Computed values

Within r2SCAN meta-GGA, a (112)-oriented Ag₄S₅Te surface in I4/m is found to have an E_surf of 0.4 J/m².

a (010)-oriented Be₂S₃Zn surface in Fdd2 was studied in r2SCAN meta-GGA, where its E_surf equals 0.6 J/m².

a (101̄)-oriented LaMgO₆SbSr surface in Pc was studied in r2SCAN meta-GGA, where its E_surf equals 1.5 J/m².

Within r2SCAN meta-GGA, a (110)-oriented Cs₂O₅Ti₂ surface in C2/m is found to have an E_surf of 0.4 J/m².

The (201) surface of Y3NiGe2 in Pnma (no spin) was studied in DFT (PBEsol), where its E_surf equals 1.3 J/m².

The (10-11) surface of BaGeTeO6 in P312 was studied in r2SCAN meta-GGA (remark: may be polar), where its E_surf equals 0.9 J/m².

The (011) surface of La7Ta3W4O30 in P-1 was studied in r2SCAN meta-GGA, where its E_surf equals 0.6 J/m².

a (013)-oriented CoPV surface in Pnma was studied in r2SCAN meta-GGA, where its E_surf equals 2.4 J/m².